First-principles data

thortveitite-type scandium pyrogermanate (space group C2/m, #12), Se(Ge) center, 1 in 8
functional: HSE06
unit-cell edge length a: 6.537 Å
unit-cell edge length b: 8.683 Å
unit-cell parameter c: 4.976 Å
relative change in mean atomic volume: 1.315 %

In₈P₇N (space group P3m1, #156)
functional: MACE-MPA-0+D3(BJ) (machine-learned potential)
mixing enthalpy with respect to P63mc InN and P63mc InP: 35.70 meV per atom

Cs₂AgAuTe₂(112̄0) surface (space group P6̄m2, #187), 9.5 Å film
functional: HSE12
electron affinity χ: 1.87 eV

tetragonal double perovskite strontium zinc tungstate(100) surface, 5.5 Å film
functional: r2SCAN+D3(BJ)-ATM
surface energy: 1.15 J m⁻²

Sc₃AgIn₂(110) surface (space group P4/mmm, #123), 4.7 Å film
functional: rMS-RPBEl
E_vac − EF: 3.51 eV

MgCd₃Te₂Se₂ (space group Cmm2, #35)
functional: PBEsol
formation energy from the elements: -0.59 eV/atom

Co2ZnAl3 (space group P4/mmm), (101) surface, 10.9 Å film
functional: r2SCAN
D(E) averaged from about 0.2 eV below to about 0.2 eV above EF: 0.301 states/eV per atom
spin polarization around the Fermi energy: 27.04 %
largest on-site spin moment: 1.510 Bohr magnetons

Sn₄GeSSe₉ (space group P1, #1)
functional: PBE0
calculated largest gap near EF: 1.315 eV
calculated HOMO-LUMO energy gap ΔEHL: 1.315 eV